Calculated properties

Rb2AgCoCl6 [Fm-3m], Zn substituting for Co, 1 in 4 | HSE06 | net spin moment of the cell: 3 μB | largest spin moment on one atom: 1.690 μB
MoTa3Si2C6 [P3m1] | r2SCAN | lattice constant a: 3.229 Å | lattice constant c: 16.76 Å
Ti3Ir2CuGaAl2 [Amm2], (010) surface, 6.2 Å film | HSE06 (remark: doubtful: it includes the strain energy of another functional's geometry) | surface energy: 2.56 J/m2
Co-Cu-Al compound CoCu2Al [C2/m] | HSE06 (remark: doubtful: it includes the strain energy of another functional's geometry) | energy of formation: -0.15 eV/atom
Ni-Ag-In compound Ni2AgIn [P-3m1], (10-10) surface plane, 10.2 Å film | r2SCAN | work function: 4.15 eV
RuFe3Sc2C2P2 [Cm] | PET-OMat-S (machine-learned potential) | volume: 12.3 Å³/atom
Zr-Ag-Zn compound Zr4AgZn [P4/mmm], neutral Zn-on-Ag antisite defect (ZnAg), 24-atom cell, from the pure elements | r2SCAN+D3(BJ)-ATM+SOC (remark: doubtful: it includes the strain energy of another functional's geometry) | defect formation energy: -0.13 eV
AuBO2 [C2/c] | rev-vdW-DF2 | volume: 13.3 Å³/atom